At the r2SCAN+rVV10 level, rutile TiO2 with 1 Be for Ti and 1 W for Ti in 16 formula units (lowest arrangement found, stress-free, space group P1) (remark: not checked against measurements; the rutile cell is partly reconstructed; the rutile cell can't hold a distortion that may lower it) shows a W-site ECoN of 5.3, a maximum displacement of tungsten atoms from their ideal sites of 0.20 Å, an average bond length at the Be sites of 1.640 Å, a minimum Be bond distance d_min of 1.594 Å, a Be-site ECoN of 3.8 and a maximum displacement of beryllium atoms from their ideal sites of 1.56 Å.